DFT results

orthorhombic MoNiSi (space group Pnma, no. 62) | r²SCAN | formation energy per atom -0.48 eV/atom